DFT results

We ran an optimally tuned hybrid (PBE-based, with a spin-orbit correction) on NaGeClF₂ (space group P2₁/m, no. 11) and found that its excess of the minimum direct energy gap over E_g as predicted by the optimally tuned hybrid is 0.06 eV.

We ran an optimally tuned hybrid (PBE-based, with a spin-orbit correction) on AlSn₂TaO₆ (space group R3, no. 146) and found that its excess of the minimum direct energy gap over E_g as predicted by the optimally tuned hybrid is 0.76 eV.

We ran an optimally tuned hybrid (PBE-based, with a spin-orbit correction) on NaIrS2 (space group R-3m) and found that its excess of the minimum direct energy gap over E_g as predicted by the optimally tuned hybrid is 0.10 eV.

We ran an optimally tuned hybrid (PBE-based, with a spin-orbit correction) on Sr₃SnS₄ (space group R3m, no. 160) and found that its excess of the minimum direct energy gap over E_g as predicted by the optimally tuned hybrid is 0.00 eV.

When Na₄HgSb₂ (space group R3̄m, no. 166) is calculated with an optimally tuned hybrid (PBE-based, with a spin-orbit correction), the excess of the minimum direct energy gap over E_g as predicted by the optimally tuned hybrid is 0.29 eV.

We ran an optimally tuned hybrid (PBE-based, with a spin-orbit correction) on BaPbSi₂O₆ (space group Cmcm, no. 63) and found that its excess of the minimum direct energy gap over E_g as predicted by the optimally tuned hybrid is 0.30 eV.

When chalcopyrite zinc germanium nitride is calculated with an optimally tuned hybrid (PBE-based, with a spin-orbit correction), the excess of the minimum direct energy gap over E_g as predicted by the optimally tuned hybrid is 0.00 eV.

We ran an optimally tuned hybrid (PBE-based) on potassium disilicate (space group C2/c, no. 15) and found that its excess of the minimum direct energy gap over E_g as predicted by the optimally tuned hybrid is 0.00 eV, its optimally tuned short-range exact-exchange fraction is 36.9 % and its spread of the Wannier function used for tuning is 2.16 Å².

We ran an optimally tuned hybrid (PBE-based, with a spin-orbit correction) on CuAlGe₂As₄ (space group I4̄, no. 82) and found that its excess of the minimum direct energy gap over E_g as predicted by the optimally tuned hybrid is 0.05 eV.

When lithium tellurite (space group C2/c, no. 15) is calculated with an optimally tuned hybrid (PBE-based, with a spin-orbit correction), the excess of the minimum direct energy gap over E_g as predicted by the optimally tuned hybrid is 0.17 eV.

When ordered LiMg₀.₅Cd₀.₅Sb (space group P4̄m2, no. 115) is calculated with an optimally tuned hybrid (PBE-based, with a spin-orbit correction), the excess of the minimum direct energy gap over E_g as predicted by the optimally tuned hybrid is 0.03 eV.

When sodium azide (space group Pmmn, no. 59) is calculated with an optimally tuned hybrid (PBE-based), the excess of the minimum direct energy gap over E_g as predicted by the optimally tuned hybrid is 0.12 eV, the optimally tuned short-range exact-exchange fraction is 44.6 % and the spread of the Wannier function used for tuning is 2.33 Å².

We ran an optimally tuned hybrid (PBE-based, with a spin-orbit correction) on HgInAlS₄ (space group I4̄, no. 82) and found that its excess of the minimum direct energy gap over E_g as predicted by the optimally tuned hybrid is 0.00 eV.

When GaGeSe (space group R-3m) is calculated with an optimally tuned hybrid (PBE-based, with a spin-orbit correction), the excess of the minimum direct energy gap over E_g as predicted by the optimally tuned hybrid is 0.00 eV.

When Sr₃PbSe₄ (space group I4/mmm, no. 139) is calculated with an optimally tuned hybrid (PBE-based, with a spin-orbit correction), the excess of the minimum direct energy gap over E_g as predicted by the optimally tuned hybrid is 0.00 eV.

We ran an optimally tuned hybrid (PBE-based, with a spin-orbit correction) on KTlCl2 (space group Fm-3m) and found that its excess of the minimum direct energy gap over E_g as predicted by the optimally tuned hybrid is 0.55 eV.

When CaHgO₂ (space group R3̄m, no. 166) is calculated with an optimally tuned hybrid (PBE-based, with a spin-orbit correction), the excess of the minimum direct energy gap over E_g as predicted by the optimally tuned hybrid is 0.45 eV.

We ran an optimally tuned hybrid (PBE-based, with a spin-orbit correction) on LuAuO2 (space group R-3m) and found that its excess of the minimum direct energy gap over E_g as predicted by the optimally tuned hybrid is 0.00 eV.

We ran an optimally tuned hybrid (PBE-based, with a spin-orbit correction) on LaSbSiO₆ (space group P312, no. 149) and found that its excess of the minimum direct energy gap over E_g as predicted by the optimally tuned hybrid is 0.16 eV.